Calculations on Sc₅BiSb₃Te (Cmcm) with DFT-r2SCAN yield a mass density of 5.951 g/cc, an average nearest-neighbor distance ⟨d_NN⟩ of 2.937 Å, an a-axis lattice constant of 5.914 Å, a unit-cell edge length b of 29.57 Å, a lattice constant c of 5.914 Å and a mean nearest-neighbour (NN) distance of bismuth for a coordination number of 6 of 2.966 Å.
With RS-DDH, we obtain for the V_{Se}[0] defect (next to 2 Cd and 2 Zn) in Cd₃ZnSSe₃ (Amm2) (32-atom supercell) a calculated largest energy gap near the Fermi level of 1.856 eV and a calculated HOMO-LUMO energy gap ΔE_HL of 1.856 eV.
With MEAM (force field), we obtain for Ti₂NiAl₃ (P6₃/mmc) a cell volume per atom of 15.0 Å3/atom.
Calculations on a neutral C interstitial in LaSc2NO2 (P-3m1) (54-atom cell, from the pure elements) with OFR2 (remark: doubtful: it includes the strain energy of another functional's geometry) yield an energy of formation of 3.77 eV.